hybrid DFT (HSE06) predicts that Tl2CuNbS4 (Fddd) has a theoretical min. direct gap of 2.57 eV, a theoretical Eg (with SOC) of 2.29 eV and a theoretical smallest direct gap including spin–orbit coupling (SOC) of 2.49 eV.
DFT (r2SCAN) gives NaTlCd2O4 (I4/mmm) an electron eff. mass (ab plane) of 0.22 m_e and an electron effective mass me* along the c direction of 0.17 m_e.
DFT (r2SCAN) predicts that Y2Rh5As2 (P4/mmm) has an E_f of -0.9 eV per atom.
DFT (r2SCAN) gives CaCuO2 (Cmmm) a Cu quadrupolar coupling constant CQ (absolute value) of 2.99 MHz and a highest zero-field quadrupole resonance frequency of the Cu nuclei of 1.49 MHz.
DFT (r2SCAN) predicts that Y2RhIrB2N2 (P-4m2) has a distance between the nearest boron and nitrogen atoms of 1.49 Å, a distance between the nearest iridium and boron atoms of 2.19 Å, a distance between the nearest rhodium and boron atoms of 2.19 Å and a distance between the nearest yttrium and nitrogen atoms of 2.28 Å.
r2SCAN+rVV10 predicts that TlNBr (P21/c) has a principal component of the electric field gradient at the thallium site of -1.98 ×10²¹ V/m², a ηQ(Tl) of 0.83, a principal component of the electric field gradient at the nitrogen site of -11.4 ×10²¹ V/m², a ηQ(N) of 0.03, a N quadrupolar coupling constant CQ (absolute value) of 5.62 MHz and a highest zero-field quadrupole resonance frequency of the N nuclei of 4.25 MHz.
DFT (r2SCAN) gives ScPt2Si2 (P4/nmm) a mean interband ε″ (800–2500 nm) of 21.
DFT (r2SCAN) gives La3RhAuO (P21/m) a colour parameter L* of 69, an a* (CIELAB colour) of 7, a CIELAB b* of -2 and a C*ab of 8.
r2SCAN+U predicts that Sr11LaFe6Mo6O36 (P1) has an effective density of states for holes at T = 300 K of 1.5e+20 cm⁻³, an E(VB) − E(VB−1) in the spin channel of the valence-band maximum of 0.19 eV and a ΔE to VB top of opposite spin of 0.06 eV.
DFT (r2SCAN) predicts that SrCuGe2 (Cmcm) has an unscreened plasma frequency of 4.59 eV, a square root of the mean-square Fermi velocity of 7.14 ×10⁵ m/s, a ρλ of 17.8 ×10⁻¹⁶ Ω m², a ħω_p,min of 2.76 eV, a highest plasma frequency ωp in any direction of 5.63 eV and a resistivity × MFP along the best axis of 12.1 ×10⁻¹⁶ Ω m².
DFT (r2SCAN) gives BaPdCuSi2 (I-4m2) a reflectance trough wavelength of 520 nm and a reflectance at the dip of 31 %.
DFT (r2SCAN) predicts that NiSnGe (Pnma) has a principal component of the electric field gradient at the tin site of 3.42 ×10²¹ V/m², a ηQ(Sn) of 0.31, a principal component of the electric field gradient at the germanium site of 4.21 ×10²¹ V/m², a ηQ(Ge) of 0.76, a Ge quadrupolar coupling constant CQ (absolute value) of 19.9 MHz and a highest zero-field quadrupole resonance frequency of the Ge nuclei of 3.16 MHz.
r2SCAN shifted to the HSE06 gap predicts that Ra2CaWO6 (Fm-3m) has a n∞ of 2.06, a high-frequency dielectric constant of 4.25, a RI at 589 nm of 2.11, a Vd of 29, an E_onset (direct absorption, α = 1/μm) of 4.70 eV and a theoretical absorption onset relative to the band gap of 0.43 eV.
DFT (r2SCAN) predicts that MgPdGa6 (C2/m) has an unscreened plasma frequency of 6.77 eV, a square root of the mean-square Fermi velocity of 10.2 ×10⁵ m/s, a ρλ of 11.4 ×10⁻¹⁶ Ω m², a ħω_p,min of 6.21 eV, a highest plasma frequency ωp in any direction of 7.65 eV and a resistivity × MFP along the best axis of 9.36 ×10⁻¹⁶ Ω m².
DFT (r2SCAN) gives YSc2AgO (P4/mmm) an oxygen 2p occupation number per atom of 4.9 and a centre of gravity of the occupied O 2p states with respect to the Fermi energy of -6.75 eV.
r2SCAN+rVV10 gives Sr3TaP3O (Pnma) an electron effective mass along [100] of 0.56 m_e, an electron effective mass along the b axis of 0.93 m_e and an electron effective mass me* along the c direction of 1.5 m_e.
DFT (r2SCAN) gives La2Pd3CuSn4 (P-4m2) an average Bader volume per La atom of 23.5 Å³, an average Bader volume per Pd atom of 22.7 Å³, an average Bader volume per Cu atom of 17.0 Å³ and an average Bader volume per Sn atom of 23.1 Å³.
DFT (r2SCAN) gives Y2Ti4In3C3 (C2/c) a DOS at the Fermi level of 0.37 per eV per atom.
DFT (r2SCAN) predicts that MgHf6In (P4/mmm) has an interband ε2 at 0.5 eV of 74, an interband ε2 at 0.75 eV of 55, an interband ε2 at 1 eV of 56, an interband ε2 at 1.25 eV of 44, an interband ε2 at 1.5 eV of 30 and an interband ε2 at 2 eV of 23.
r2SCAN+rVV10 gives Rb2AgYbCl6 (Fm-3m) an electron band mass of 6.40 m_e.
DFT (r2SCAN) predicts that Sc5Ir4Zn (P4/mmm) has a distance between the nearest scandium and iridium atoms of 2.77 Å and a distance between the nearest scandium and zinc atoms of 2.87 Å.
r2SCAN+rVV10 predicts that CsK2OsBr8 (P2/m) has a magnetization of 0.008 T.
r2SCAN+rVV10 predicts that ScGaBr4 (C2/m) has a DOS effective mass m*_DOS (holes) of 0.74 m_e, an effective density of states for holes at T = 300 K of 1.6e+19 cm⁻³ and a ΔE(VB1–VB2) of 1.49 eV.
DFT (r2SCAN) gives Au5GaSb (P4/mmm) a volume per atom of 20 Å3/atom.